the gas-phase dissociative ionization e⁻ + Nb(NtBu)Br → NbBr⁺ + NtBu + 2 e⁻ by PBE0-D3(BJ)//ωB97X-D3(BJ) (remark: not checked against measurements) → thermochemical threshold energy at 0 K 12.45 eV
the gas-phase dissociative ionization e⁻ + AlMeEt → AlEt + CH3⁺ + 2 e⁻ by r2SCAN-D4//ωB97X-D3(BJ) (remark: not checked against measurements) → thermochemical threshold energy at 0 K 12.20 eV
the gas-phase dissociative electron attachment e⁻ + IrCl2(NH2) → IrCl2 + NH2⁻ by CCSD(T)//ωB97X-D3(BJ) (remark: not checked against measurements) → thermochemical threshold energy at 0 K 2.00 eV
gas-phase dissociative ionization e⁻ + Zn(OEt) → Zn + OEt⁺ (rearranged) + 2 e⁻ by r2SCAN-D4//ωB97X-D3(BJ) (remark: not checked against measurements) → thermochemical threshold energy at 0 K 7.66 eV
the gas-phase dissociative electron attachment e⁻ + CrO2(OH)2 → CrO2(OH)⁻ + OH by CCSD(T)//ωB97X-D3(BJ) (remark: not checked against measurements; some of this molecule's thresholds have a large triples correction) → thermochemical threshold energy at 0 K 1.30 eV
the gas-phase ion-pair formation e⁻ + Y(EtCp)3 → Y(EtCp)2⁺ (rearranged) + EtCp⁻ + e⁻ by r2SCAN-D4//ωB97X-D3(BJ) (remark: not checked against measurements) → thermochemical threshold energy at 0 K 6.52 eV
gas-phase ion-pair formation e⁻ + BMe(NMe2) → BMe⁺ + NMe2⁻ + e⁻ by CCSD(T)//ωB97X-D3(BJ) (remark: not checked against measurements) → thermochemical threshold energy at 0 K 12.41 eV
gas-phase dissociative electron attachment e⁻ + TiCl3(StBu) → TiCl2(StBu)⁻ + Cl by B2GP-PLYP-D3(BJ)//ωB97X-D3(BJ) (remark: not checked against measurements) → thermochemical threshold energy at 0 K 2.56 eV
gas-phase dissociative ionization e⁻ + GaMe(iBu) → Ga(iBu)⁺ + CH3 + 2 e⁻ by r2SCAN-D4//ωB97X-D3(BJ) (remark: not checked against measurements) → thermochemical threshold energy at 0 K 8.54 eV
the gas-phase dissociative ionization e⁻ + Hf(NMe2)(OMe) → Hf(OMe) + NMe2⁺ + 2 e⁻ by CCSD(T)//ωB97X-D3(BJ) (remark: not checked against measurements; a ground state's spin is unsure; the ion is taken intact, though it has a lower isomer) → thermochemical threshold energy at 0 K 12.91 eV
gas-phase dissociative ionization e⁻ + HfF4(SMe2) → HfF3(SMe2) + F⁺ + 2 e⁻ by B2GP-PLYP-D3(BJ)//ωB97X-D3(BJ) (remark: not checked against measurements) → thermochemical threshold energy at 0 K 24.40 eV
gas-phase electron–AlO(OH) collision process yielding the Al(OH)⁺ fragment ion, a neutral O atom and 2 free electrons by CCSD(T)//ωB97X-D3(BJ) (remark: not checked against measurements) → thermochemical threshold energy at 0 K 13.32 eV
gas-phase negative ion formation via e⁻ + CHF2CN → CF2CN⁻ + H, parent molecule: difluoroacetonitrile by r2SCAN-D4//ωB97X-D3(BJ) (remark: not checked against measurements) → thermochemical threshold energy at 0 K 2.03 eV
the gas-phase dissociative ionization e⁻ + WCl5(OEt) → WCl4(OEt)⁺ + Cl + 2 e⁻ by ωB97M-V//ωB97X-D3(BJ) (remark: not checked against measurements) → thermochemical threshold energy at 0 K 10.21 eV
gas-phase electron–SiHFI2 collision process yielding the SiHFI⁺ fragment ion, a neutral I atom and 2 free electrons by r2SCAN-D4//ωB97X-D3(BJ) (remark: not checked against measurements) → thermochemical threshold energy at 0 K 10.93 eV
the gas-phase dissociative electron attachment e⁻ + InCl(NH2)2 → In(NH2)2⁻ + Cl by r2SCAN-D4//ωB97X-D3(BJ) (remark: not checked against measurements) → thermochemical threshold energy at 0 K 2.25 eV
the gas-phase dissociative electron attachment e⁻ + AlH2(CF3) → AlH2 + CF3⁻ by r2SCAN-D4//ωB97X-D3(BJ) (remark: not checked against measurements) → thermochemical threshold energy at 0 K 1.58 eV
gas-phase electron–SiBr2I2 collision process yielding the SiBr2I⁺ fragment ion, a neutral I atom and 2 free electrons by r2SCAN-D4//ωB97X-D3(BJ) (remark: not checked against measurements) → thermochemical threshold energy at 0 K 10.32 eV
gas-phase negative ion formation via e⁻ + InF2(OH) → InF(OH)⁻ + F by PBE0-D3(BJ)//ωB97X-D3(BJ) (remark: not checked against measurements) → thermochemical threshold energy at 0 K 1.60 eV
gas-phase dissociative ionization e⁻ + PH2(OiPr) → PH(OiPr) + H⁺ + 2 e⁻ by CCSD(T)//ωB97X-D3(BJ) (remark: not checked against measurements) → thermochemical threshold energy at 0 K 16.87 eV
gas-phase DEA reaction GeFBr3 + e⁻ → GeBr3 + F⁻ by ωB97M-V//ωB97X-D3(BJ) (remark: not checked against measurements) → thermochemical threshold energy at 0 K 1.59 eV
the gas-phase dissociative electron attachment e⁻ + ZrCl3(SMe) → ZrCl2(SMe) + Cl⁻ by r2SCAN-D4//ωB97X-D3(BJ) (remark: not checked against measurements) → thermochemical threshold energy at 0 K 1.47 eV
gas-phase electron-impact dissociative ionization IrOI + e⁻ → O⁺ + IrI + 2e⁻ by CCSD(T)//ωB97X-D3(BJ) (remark: not checked against measurements; a large triples correction; a ground state's spin is unsure) → thermochemical threshold energy at 0 K 18.55 eV
the gas-phase dissociative ionization e⁻ + SiMe3(NiPr2) → SiMe3⁺ + NiPr2 + 2 e⁻ by ωB97M-V//ωB97X-D3(BJ) (remark: not checked against measurements) → thermochemical threshold energy at 0 K 10.08 eV